DFT results

* bilayer of H-MoSeTe (Se-Mo-Te from the bottom) sliding from AbA BaB to AbA CbC stacking, site order: bottom to top, uppercase = anion: r²SCAN+rVV10 (remark: not checked against measurements) magnitude of the electrostatic potential step across a lone H-MoSeTe layer on this lattice 0.788 V, change in the electrostatic potential offset (upper vacuum plateau minus lower) -46.2 mV, half the magnitude of the change in 2D out-of-plane polarization on switching 0.205 pC/m, interlayer adhesion energy in AbA BaB stacking 22.33 meV Å⁻², sliding energy barrier from AbA BaB stacking 30.38 meV per unit cell, energy barrier per unit area for sliding out of AbA BaB stacking 3.002 meV Å⁻²